Calculated properties

Q: What does r2SCAN meta-GGA give for B2NAs (Pm)?
A: The density of states within about 0.4 eV of the Fermi level is 0.113 states/eV per atom.

Q: What does GGA-PBEsol give for zincospiroffite (Zn2Te3O8) (biaxially strained by +3% in the (001) plane, cell otherwise fixed)?
A: The mean distance to the nearest neighbour is 1.940 Å, the shortest distance from Zn to its first shell of neighbours is 2.032 Å and the longest distance from Zn to its first shell of neighbours is 2.248 Å.

Q: What does GGA-PBEsol give for O5 W1 Zr1 (I4mm) (under an applied pressure of 5 GPa)?
A: The lattice constant a is 5.278 Å, the lattice constant c is 9.422 Å, the density is 4.492 g/cm³, the mean distance to the nearest neighbour is 1.852 Å, the shortest distance from O to its first shell of neighbours is 1.795 Å and the longest distance from O to its first shell of neighbours is 1.999 Å.

Q: What does HSE06@PBE give for Al3 As1 Ga1 P3 (Cm) ((001) in-plane biaxial strain of +2%)?
A: The calculated smallest direct gap is 2.246 eV.

Q: What does DFT-LDA give for Au1 In1 Sn1 (Amm2) (-2% uniaxial deformation along [001])?
A: The density of states within about 0.4 eV of the Fermi level is 0.386 states/eV per atom.

Task: estimate the PW91 result for Co2RuAl (Fm-3m).
Answer: density of states within about 0.2 eV of the Fermi level 0.713 states/eV per atom, mean Fermi velocity 3.198 10⁵ m/s, spin polarisation near the Fermi level -18.85 % and largest spin moment on one atom 1.497 μB

Q: What does GGA-PBEsol give for O5 Sb1 Ta1 (P2/m) ((001) in-plane biaxial strain of -1.2%)?
A: The calculated smallest direct gap is 1.742 eV.

Task: estimate the GGA-PBEsol result for Fe1 Mn1 (P4/mmm) (biaxially strained by -4.5% in the (100) plane, cell otherwise fixed) (remark: doubtful).
Answer: mean distance to the nearest neighbour 2.316 Å, shortest distance from Mn to its first shell of neighbours 2.316 Å and longest distance from Mn to its first shell of neighbours 2.425 Å

Q: What does r2SCAN meta-GGA give for O8 Ti1 V1 W2 (Pmmm) (under +3.6% shear between [010] and [001]) (remark: doubtful)?
A: The shear stress is 1.913 GPa.

Q: What does SevenNet-0 (machine-learned potential) give for Cd1 Mg1 O4 Sn2 (P3m1)?
A: The volume is 17 Å³/atom.

Q: What does DFT-LDA give for half-Heusler TaFeSb (F-43m) ((001) in-plane biaxial strain of -0.5%)?
A: The hole mass (harmonic mean over directions) is 0.944 m_e.

Q: What does DFT-LDA give for InAlMgO4 (R3m) (+1.5% shear strain between [11-20] and [0001])?
A: The electron effective mass is 0.32 m_e.

Q: What does SevenNet-l3i5 (machine-learned potential) give for Hf1 Si2 W2 Zr1 (P-62m) (remark: without LO-TO splitting)?
A: The highest zone-center phonon is 554 cm-1.

Q: What does GGA-PBE give for C3 Cr2 N3 Zr4 (P4mm) (ferromagnetic)?
A: The magnetic moment is 0.4 μB/atom.

Task: estimate the WC result for Mg1 Mn1 O2 (R-3m) (remark: not the ground state).
Answer: calculated band gap 0.6 eV

Task: estimate the PBEsol+D3(BJ) result for Al1 As6 Ga1 In4 (Cm) (remark: doubtful: it includes the strain energy of another functional's geometry).
Answer: formation energy -0.2 eV/atom

Task: estimate the DFT-LDA result for Ge1 O6 Sn1 Zn2 (R3).
Answer: hole mass (harmonic mean over directions) 2.392 m_e

Task: estimate the PBE0 result for Ti3Se2O4 (C2) (+1.5% biaxial strain in the (001) plane).
Answer: calculated band gap 3.0 eV

Q: What does PET-OMat-S (machine-learned potential) give for Co3 Li2 O8 V1 (R-3m)?
A: The volume is 9 Å³/atom.

Task: estimate the SevenNet-l3i5 (machine-learned potential) result for C1 Rh3 Sc1 (Pm-3m) (keeping the ErRh3C lattice).
Answer: lowest optical phonon at the zone centre (negative if imaginary) 86.95 cm⁻¹

Q: What does GGA-PBE give for Hf3ZrNb2N6 (P3m1) (+2.4% biaxial strain in the (0001) plane)?
A: The volume is 12 Å³/atom.

Q: What does MS2 give for a two-dimensional crystal of O2 Pb1 Sn1 (uniaxially strained in-plane by +2%, normal to a shortest lattice vector)?
A: The electron affinity is 2.3 eV.

Q: What does GGA-PBEsol give for a sheet of GeSe2 (+3.2% biaxial strain in its plane)?
A: The ionization potential is 6.0 eV.

Q: What does LAK give for O5 Sn2 Zn1 (Cmcm)?
A: The calculated band gap is 1.7 eV.